## CsSrAlSe3 (#63)
r²SCAN+rVV10 shifted to the HSE06 gap results
index of refraction for a-polarized light (589 nm): 2.18
refractive index n along [010] at λ = 589 nm: 2.13
n (E ∥ c, λ = 589 nm): 2.18

## BaCuBr4 (I-4m2)
r²SCAN+rVV10 shifted to the HSE06 gap results
RI at 589 nm (polarization ⊥ c): 2.73
n (E ∥ c, λ = 589 nm): 1.70